{"compound": "gaseous BCl2(acac)", "system": "acac: acetylacetonato", "method": "PBE0-D3(BJ)", "shortest B-Cl distance, centre to ligand [Å]": 1.812, "longest B–Cl coordination distance at the B center [Å]": 1.838, "d_B-O (central atom-ligand bond) [Å]": 1.490, "IAO charge on the central B [e]": 0.37, "net Bader charge on the B center [e]": 2.21}
{"compound": "gaseous BCl2(OiPr)", "system": "name: dichloro(isopropoxy)borane", "method": "ωB97X-D3(BJ)", "shortest centre–ligand B–Cl bond distance [Å]": 1.757, "longest B–Cl distance from the central atom to a ligand [Å]": 1.768, "distance between B and O [Å]": 1.332, "Cl–B–Cl angle [°]": 118, "narrowest Cl–B–O angle [°]": 118, "widest Cl–B–O angle [°]": 123}